GGA-PBEsol predicts that the (11-20) rhombohedral Li<sub>4</sub>AuCuSb<sub>2</sub> surface (R3m) (11.3 Å thick film) has an electron affinity (EA) of 3.4 eV.
DFT-LDA predicts that the (110) tetragonal Li<sub>2</sub>ClF surface (P4/mmm) (16.5 Å thick film) has an electron affinity (EA) of 1.3 eV.
GGA-PBE gives a (100) film of Mg<sub>3</sub>H<sub>2</sub>Cl<sub>4</sub> (thickness ≈ 7 Å, indices referred to the ordered cell, F substituted for the outermost Cl) an electron affinity (EA) of 2.0 eV.
r²SCAN gives the (010) surface of AgTlTe (Pnma) (9.9 Å film) (remark: doubtful: the cells may differ in a second way, such as a distortion that only some of them made, so their differences needn't come from the stated change) an electron affinity (EA) of 3.4 eV.
GGA-PBE predicts that the (100) tetragonal gallium orthophosphate surface (I-4) (7.4 Å thick film) has an electron affinity (EA) of 5.3 eV.
DFT-LDA predicts that the (110) gallium(III) arsenide surface (4.0 Å thick film) has an electron affinity (EA) of 4.0 eV. As measured, it has an electron affinity of 4.07 eV (single crystal, (110) face, photoelectric threshold minus gap).
PBE+D3 gives the (110) tetragonal silicon(IV) sulfide surface (I-42d) (13.4 Å thick film) an electron affinity (EA) of 4.3 eV.
r2SCAN+D4 gives a sheet of monoclinic Bi<sub>3</sub>SbTe<sub>6</sub> (Cm) (1 ML) an electron affinity (EA) of 4.2 eV.